First-principles data

## ordered In0.625Ga0.375Te [P3m1]
MACE-MPA-0+D3(BJ) (machine-learned potential) results
remark: without LO-TO splitting
highest Γ-point phonon frequency: 232 cm^-1

## AlB7N8 [P-6m2]
r²SCAN+D3(BJ) results
mean atomic volume: 10 Å^3/atom

## Zn2SeTe [P3m1], +3% biaxial strain in the (0001) plane
GGA-PBEsol results
frequency of the lowest Γ-point optical mode (negative values denote imaginary frequencies): 44.57 cm^-1

## NaBiO2 [P4mm]
PBE+D3(BJ) results
theoretical Eg^dir: 1.262 eV

## Li2TaNbO6 [R3], +1.5% biaxial strain in the (11-20) plane
GGA-PBE results
unit-cell edge length c: 14.17 Å
ρ_calc: 5.752 g cm⁻³
⟨dNN⟩: 1.937 Å
shortest Ta–neighbor distance in the first coordination shell: 1.900 Å
distance from Ta to its farthest first-shell neighbor: 2.167 Å
perpendicular strain ε⊥ along the (11-20) normal: -0.888 %

## Ge2SiN4 [Pm], +2% axial strain along [010] at fixed cross-section
PBE+D3(BJ) results
electron effective mass m*: 0.34 mₑ

## RuIrGeSi [P4mm], -0.5% biaxial strain in the (001) plane
SevenNet-l3i5 (machine-learned potential) results
remark: without LO-TO splitting
highest Γ-point phonon frequency: 331 cm^-1

## CuZnO2 [P4/mmm]
MACE-MPA-0 (machine-learned potential) results
remark: without LO-TO splitting
highest Γ-point phonon frequency: 379 cm^-1

## Ga5AlP4As2 [Cm]
PET-OMat-S+D3(BJ) (machine-learned potential) results
frequency of the lowest Γ-point optical mode (negative values denote imaginary frequencies): 61.38 cm^-1

## Ba3ZrTi2O9 [P4mm]
GGA-PBEsol results
formation enthalpy: -3.3 eV per atom

## ordered AgTa0.5Nb0.5O3 [R3]
PBE0 results
theoretical Eg^dir: 4.180 eV

## TaMoIrAg [Pmm2]
GGA-PBE results
electronic DOS in a window of about ±0.2 eV centered on the Fermi energy: 0.742 states/eV per atom
avg. Fermi velocity vF: 3.618 10⁵ m/s